{"formula": "B substituting for Si at the Σ3 (111)[1-10] symmetric tilt boundary in fluorite NiSi₂", "case": "substituting on the most open Si site, one solute atom per 0.88 nm²", "xc": "r²SCAN", "remark": "not checked against measurements", "impurity segregation energy with respect to a substitutional lattice site in bulk NiSi₂ (negative if bound) [eV]": 0.48}